DFT results

Within r2SCAN, Mo solutes at the symmetric Σ11 (113)[1-10] tilt boundary in fcc Cu (substituting for Cu, 4.72 solute atoms per nm²) is found to have a nearest-neighbor Mo-Cu distance (shortest) of 2.54 Å, a Bader charge of the Mo solute of 0.58 e and a change in grain boundary normal expansion with respect to the clean boundary of 0.14 Å.